Calculated properties

r2SCAN meta-GGA gives Y₃Co in C2/m an ω_p of 1.54 eV, an RMS Fermi velocity of 1.83 ×10⁵ m/s, a figure of merit ρ_0λ of 40.8 ×10⁻¹⁶ Ω m², an ω_p,min of 1.20 eV, a maximum plasma frequency of 1.71 eV and a ρλ along the most favorable axis of 33.2 ×10⁻¹⁶ Ω m².